Q: What does LDA give for planar-constrained hexagonal h-AlN with 12.5% of the cations replaced by In and 12.5% by Gd (σ = 0, single SQS configuration, Al<sub>36</sub>In<sub>6</sub>Gd<sub>6</sub>N<sub>48</sub>) (remark: not checked against measurements)?
A: The energy relative to the wurtzite phase is 236.1 meV per formula unit.

Task: estimate the r2SCAN+rVV10 result for the Au<sub>Mo</sub> defect in alpha-MoO<sub>3</sub>.
Answer: Bader charge of the Au atom (defect charge +1) 1.51 e, Bader charge of the Au atom (defect charge 0) 1.35 e, Bader charge of the Au atom (defect charge -1) 1.38 e, Bader charge of the Au atom (defect charge -3) 1.41 e, Bader charge of the Au atom (defect charge -4) 1.15 e and Bader charge of the Au atom (defect charge -5) 0.78 e

Q: What does r2SCAN give for cubic BN (F-43m) containing 5.3×10²¹ cm⁻³ substitutional Mg on B sites (6.25% site fraction) (neutral dopants arranged periodically, fixed undoped r2SCAN cell, without spin-orbit interaction) (remark: not checked against measurements)?
A: The Fermi level below the valence band edge (undoped host with as many holes in rigid bands) is 0.505 eV and the density of states at the Fermi level (undoped host with as many holes in rigid bands) is 1.6e+22 per eV per cm³.

Task: estimate the LAK on r2SCAN geometries result for a Zn atom (bonded to 4 O and 1 H; to 4 O without the defect; 2.00 Å from the defect) at interstitial H (charge -1; as H on metal; nearest metals In at 1.9 Å, Zn at 2.0 Å, In at 2.2 Å, In at 3.2 Å and In at 3.2 Å) in amorphous In-Zn oxide (In:Zn = 1:2) (remark: such values missed their lab check; a learned potential made the glass; usually not the lowest form at this charge).
Answer: quadrupole coupling C_Q of ⁶⁷Zn -19.5 MHz

Task: estimate the HSE06 on r2SCAN geometries result for an O atom (bonded to 2 In and 1 Ga; 3.72 Å from the defect) at interstitial H (charge +1; as a hydroxyl; nearest metals Ga at 2.5 Å, In at 2.5 Å, In at 2.6 Å, In at 2.6 Å and In at 3.1 Å) in indium gallium oxide (amorphous, 3 In per 1 Ga) (remark: such values missed their lab check; a learned potential made the glass).
Answer: quadrupole coupling C_Q of ¹⁷O 4.54 MHz

Q: What does rev-vdW-DF2 give for Nb(110) with adsorbed O<sub>2</sub> and no other surface species or termination layer (coverage 0.81 per nm², reacted: split into 2 × O (on Nb), 1 O-O bond opened)?
A: The shortest bond from adsorbate O to surface Nb is 2.03 Å.

Q: What does HSE06 give for V_O in a-In-Sn-Zn-O (In:Sn:Zn = 3:1:2) (O environment 2In + 2Zn, 5-site mean) (remark: a learned potential made the glass; not checked against measurements)?
A: The lowest single-hop barrier (charge +2, the vacancy moves) is 0.77 eV.

Task: estimate the HISS result for N on O's site next to a vacancy of O in bixbyite In2O3 [Ia-3] (net spin 1 μB at charge +2 and 0 μB at charge +1, in a metastable form at charge +1) (remark: one charge is never the lowest (negative U); such values missed their lab check).
Answer: vertical emission energy if radiative (electron capture at charge +2) 0.52 eV and vertical photoionization energy (electron release from charge +1) 2.87 eV

Q: What does HSE06 give for Co on Si's site in Si2N2O [Cmc21] (charge -2, spin 3/2, about C1 symmetry, nucleus: N with 2 Si at 1.65 Å and 1 Co at 1.96 Å, 1.96 Å from the atom with the most spin, the lower in isotropic coupling's size of 2 such)?
A: The isotropic ¹⁴N hyperfine coupling a is 4.59 MHz, the axial ¹⁴N hyperfine coupling b (A∥ = a + 2b) is 0.77 MHz, the net spin on the atom (in its Voronoi cell) is 0.056 electrons, the net s spin on the atom (in its PAW sphere) is 0.004 electrons and the net p spin on the atom (in its PAW sphere) is 0.025 electrons.

Q: What does r2SCAN on HSE06 geometries give for Be on C's site next to Be on C's site in C [Fd-3m] (charge 0, spin 1, about C3v symmetry, nucleus: C with 3 C at 1.51 to 1.52 Å and 1 Be at 1.77 Å, with the most spin, mean of 3 alike)?
A: The net spin on the atom (in its Voronoi cell) is 0.259 electrons.

Task: estimate the r2SCAN result for an In atom (neighbours O at 1.98, 1.99, 2.08 and 2.10 Å; nearest metal In at 3.20 Å; 5.45 Å from the defect) at an O vacancy holding one H (charge 0; as H on metal; the missing O was bonded to 2 In and 1 Ga; nearest metals Ga at 2.1 Å, In at 2.4 Å, In at 2.8 Å, In at 3.2 Å and In at 3.5 Å) in amorphous In-Ga-Zn oxide (In:Ga:Zn = 10:1:1) (remark: not checked against measurements; a learned potential made the glass; it may ionize in a larger cell; this method's Ga and In couplings were 30 to 70% too small in two measured radicals; the isotropic part lacks core polarization; this form is never the stable one in HSE06).
Answer: isotropic ¹¹⁵In hyperfine coupling 107 MHz, principal ¹¹⁵In hyperfine value (smallest in size) 105 MHz, principal ¹¹⁵In hyperfine value (middle in size) 106 MHz and principal ¹¹⁵In hyperfine value (largest in size) 111 MHz

Q: What does r2SCAN+rVV10 give for Pca2₁ HfO<sub>2</sub> with 6.25% Gd on cation sites, compensated by vacancies on 1.56% of O sites ((111) film, -1% biaxial strain, Hf<sub>30</sub>Gd<sub>2</sub>O<sub>63</sub> SQS cell, homogeneous polarization switching via the tetragonal phase)?
A: The mean travel of the anions relative to the cations is 0.550 Å and the effective charge of an anion over its travel is -1.95 e.

Q: What does r2SCAN ΔSCF on r2SCAN+rVV10 geometries give for a surface Zn atom (bonded to 3 O, and to O of the adsorbate; 1.3 Å below the adsorbate-free surface's top heavy atom; one of 2 alike) beside intact adsorbed CO2 on hydroxylated wurtzite ZnO(0001), with 5.6 bridging OH per nm² (coverage 0.92 per nm²) (remark: the slab has an unscreened polarization field; the slab's own field lowers the top's lines by roughly 0.2 eV against the substrate's; a bond of the surface opens)?
A: The core-level Zn 2p3/2 binding-energy shift (relative to the substrate's own line) is 0.12 eV and the initial-state part of the Zn 2p3/2 shift (relative to the substrate's own line) is -0.05 eV.

Task: estimate the PBE0-D3(BJ)//ωB97X-D3(BJ) result for the gas-phase protolysis SiCl(NH2)3 + NH3 → Si(NH2)4 + HCl (remark: the same calculation in ωB97M-V missed its lab check on activation energies).
Answer: transition-state enthalpy at 298 K (relative to the separated reactants, singlet path, step 2 of 2) -9.1 kJ/mol

Task: estimate the TASK result for near-interface oxygen vacancy in a-Y<sub>2</sub>O<sub>3</sub>/a-SiO<sub>2</sub> (distance to interface 1 = 2.7 Å, in a-Y<sub>2</sub>O<sub>3</sub>, Y coordination number 4) (remark: one site in one model; a metastable level in HSE06; the defect moves or rebonds away from this site; a nearby site is lower; a lower state of another sort isn't counted; a lower structure may be missing; the same calculation in HSE06 missed its lab check).
Answer: transition level above valence band of amorphous Y2O3 (+2/+1) 4.40 eV

Q: What does r2SCAN+rVV10 give for the band of the skeletal bend at SiH2 bonded to N and O (mixed with the skeletal bend at C bonded to three C and N; rock of CH3 bonded to C; one mode per cell) at the reacting site before the step O-H* + O-SiH2(NHtBu)* → (O)2SiH2* + tBuNH2 (earlier: SiH2(NHtBu)2 binds at O-H and loses NHtBu as tBuNH2) on amorphous InGaZnO<sub>4</sub> with a surface OH density of 6.9 nm⁻² (computational cell 1.2 nm² in area) (remark: such values missed their lab check in r2SCAN+rVV10; one small patch, and a learned potential made the glass)?
A: The harmonic wavenumber is 506 cm-1 and the harmonic wavenumber with D in place of H is 445 cm-1.

Task: estimate the r2SCAN-D4/SMD//B3LYP-D4 result for aqueous-phase scission of the aluminum–phosphorus bond in Al(OH)<sub>2</sub>(H<sub>2</sub>O)-PH<sub>2</sub> (a molecular model for AlP) by the OH⁻ ion (3 additional explicit water molecules, 1 M etchant, hydrolysis) (remark: this method missed its lab check; in ωB97M-V/SMD it lies below a neighboring minimum, so is no barrier from that side; includes the metal's uptake of water; the metal may hold too few waters).
Answer: Gibbs energy of the second transition state relative to the separated reactants (H transfer, 25 °C) -75.0 kJ/mol

Q: What does binary-encounter-Bethe (BEB) theory on G0W0 levels//ωB97X-D3(BJ) give for gaseous CuCp(py) (name: (cyclopentadienyl)(pyridine)copper) (remark: not checked against measurements)?
A: The peak total electron-impact ionization cross section is 30.1 Å² and the electron energy at the peak of the ionization cross section is 80 eV.

Q: What does PBEsol on rescaled r2SCAN geometries give for a free-standing 1.95 nm thick (100) film of OsAl [Pm-3m] (13 atomic layers, both faces Al-terminated, 300 K, current along [011]) (remark: not checked against measurements)?
A: The ballistic conductance per width is 27.1 G₀/nm, the ballistic conductance per cross-sectional area is 1.08 ×10¹⁵ S/m², the ratio to the bulk's ballistic conductance per area is 0.787 and the ratio to the bulk's conductivity (at the same constant relaxation time) is 0.737.

Task: estimate the harmonic transition-state theory on optB88-vdW//rev-vdW-DF2 result for Hf(NH)Cl<sub>2</sub>* dissociation to HfNCl<sub>2</sub>* + H* on the HfN(100) surface exposing both Hf and N (remark: the same calculation in rev-vdW-DF2 missed its lab check on barriers; the barrier may be too low, as DFT didn't follow the whole path).
Answer: log10 of the forward rate constant in s⁻¹ (200 °C) 3.4, log10 of the forward rate constant in s⁻¹ (300 °C) 5.0, log10 of the forward rate constant in s⁻¹ (400 °C) 6.1 and log10 of the backward rate constant in s⁻¹ (300 °C, per site at unit coverages) 3.3

Q: What does PBEsol give for randomly placed Mg atoms on Ru sites in RuAl [Pm-3m] (2.8 per 100 lattice sites, or 6% of the Ru sites)?
A: The typical distance from Mg to the nearest Mg is 4.72 Å, the typical distance from Mg to the nearest Ru is 2.85 Å, the typical distance from Mg to the nearest Al is 2.70 Å, the typical distance from Ru to the nearest Ru is 2.96 Å, the typical distance from Ru to the nearest Al is 2.54 Å and the typical distance from Al to the nearest Al is 2.88 Å.

Q: What does rev-vdW-DF2//r2SCAN+rVV10 give for the etch step *GaBr + HBr(g) → *GaBr-Br + H (on 1 Sb), where Br is shared with Ga (HBr splitting its H-Br bond; once the site has reacted with 1 HBr) on adsorbate-free GaSb(110) (simulation box with 1.58 nm² in-plane area) (remark: not checked against measurements; a barrierless path may exist; a higher saddle may lie on the way; the molecule first splits at other atoms; the saddle covers only a later part of the step)?
A: The activation barrier (from the start of the path) is 0.75 eV and the transition-state energy (relative to the separated reactants) is -0.26 eV.

Q: What does LAK on r2SCAN geometries give for a Ga atom (bonded to 4 O; 2.54 Å from the defect) at interstitial H (charge -1; as a hydroxyl; nearest metals Ga at 2.4 Å, Ga at 2.4 Å, Ga at 2.5 Å, Ga at 3.0 Å and Ga at 3.2 Å) in glassy Ga<sub>2</sub>O<sub>3</sub> (remark: such values missed their lab check; a learned potential made the glass; metals trap two of the electrons)?
A: The quadrupole coupling C_Q of ⁷¹Ga is 17.7 MHz.

Q: What does rev-vdW-DF2//r2SCAN+rVV10 give for the reaction H2O → OH* + H* (dissociative adsorption) on clean Al(111) (slab model with a 1.10 nm² lateral cell) (remark: r2SCAN+rVV10 missed its lab check on barriers)?
A: The activation barrier (from the adsorbed state) is 0.63 eV, the transition-state energy (relative to the separated reactants) is 0.26 eV and the reverse barrier is 0.86 eV.